DFT results

At the r2SCAN+rVV10 level, a gain peak (mostly the umbrella of CH3 bonded to Si) in the infrared difference spectrum (after less before, reacting groups only, field normal to the surface, 20 cm-1 line width) of the step SiH3CH3(g) → SiH3* + CH3* (at the two atoms of one dimer (bare Si and bare Si)) on Si (001) (2×1 phase, H-capped elsewhere) (computational cell 2.4 nm² in area) (remark: not checked against measurements; the product may have lower forms) shows an increase in I$_{IR}$ per cell, reported as one line of the same peak amplitude of 5.5 km/mol.
At the r2SCAN+rVV10 level, a gain peak (mostly the O-H stretch of weakly hydrogen-bonded OH bonded to Si; the higher in wavenumber of 2 such) in the infrared difference spectrum (after less before, reacting groups only, field normal to the surface, 20 cm-1 line width) of the step O-H* + RuCpEt(CO)2 → O-Ru(C5H5)(CO)2* + C2H6 on Q³ α-cristobalite SiO$_2$(101) surface (4.9 SiOH nm⁻²) (computational cell 1.6 nm² in area) (remark: not checked against measurements; the product may have lower forms) shows an increase in I$_{IR}$ per cell, reported as one line of the same peak amplitude of 57 km/mol.
According to r2SCAN+rVV10, a gain peak (mostly the N-H stretch of NH bonded to three Mo) in the infrared difference spectrum (after less before, reacting groups only, field normal to the surface, 20 cm-1 line width) of the step NH2* → NH* + H* (earlier: NH2 is adsorbed alone) on bare Mo(110) surface (computational cell 1.1 nm² in area) (remark: not checked against measurements; the product may have lower forms) has an increase in I$_{IR}$ per cell, reported as one line of the same peak amplitude of 20 km/mol.